crystal; space group; case; theory; remark; energy of formation [eV]
HfZr3O8; Pmm2; neutral O vacancy (site 5 of 6), 24-atom cell, from the pure elements; MACE-MPA-0+D3(BJ) (machine-learned potential); -; 5.84
layered perovskite NiK2F4; -; neutral K-site vacancy, 28-atom cell, chemical potentials of the pure elements; PBE; doubtful; 4.09
TaWSi4; C2/m; neutral Ta vacancy, 36-atom cell, from the pure elements; PBE; -; 4.08
rhombohedral Al4NiRhRu2; R-3m; neutral antisite Rh on the Ru sublattice, 32-atom cell, chemical potentials of the pure elements; PBEsol; doubtful: it includes the strain energy of another functional's geometry; -0.73
monoclinic SnGe3Se2Te2; Pm; neutral Ge-site vacancy (site 1 of 3), 32-atom cell, chemical potentials of the pure elements; PBE; -; 0.67
tetragonal In6P3As2Sb; P-4m2; neutral antisite In on the As sublattice, 24-atom cell, chemical potentials of the pure elements; PBEsol; -; 1.96
trigonal ordered Si0.5Ge0.375Sn0.125; P3m1; neutral Si-site vacancy (next to 1 Si and 3 Sn), 32-atom cell, chemical potentials of the pure elements; PET-OMat-S (machine-learned potential); -; 1.28
rhombohedral ordered Cd0.5Zn0.5Te; R3m; neutral Te-site vacancy (next to 3 Cd and 1 Zn), 28-atom cell, chemical potentials of the pure elements; PBEsol+D3(BJ); doubtful: it includes the strain energy of another functional's geometry; 3.13
PtNiSi2; Pm; neutral Ni vacancy (site 2 of 3), 24-atom cell, from the pure elements; MACE-MPA-0 (machine-learned potential); -; 1.47
tetragonal AgThPO; P4/nmm; neutral F at an interstitial site, 32-atom cell, chemical potentials of the pure elements; r²SCAN+SOC; doubtful: it includes the strain energy of another functional's geometry; -1.51
monoclinic Mo4S4SeTe3; Pm; neutral antisite Se on the Te sublattice (site 3 of 3), 24-atom cell, chemical potentials of the pure elements; LDA; doubtful: it includes the strain energy of another functional's geometry; -0.61
monoclinic ordered In0.8Al0.2As; Cm; neutral antisite As on the In sublattice (site 3 of 4), 30-atom cell, chemical potentials of the pure elements; PBEsol; doubtful: it includes the strain energy of another functional's geometry; 1.64